First-principles data

copper aluminum selenide (CuAlSe2) (Amm2, no. 38), sheet, 1L; LDA+SOC (remark: doubtful); work function: 4.68 eV
titanium disulphide (TiS2) (P-3m1, no. 164), sheet, 2-layer stack; PBE+D3(BJ); work function: 5.82 eV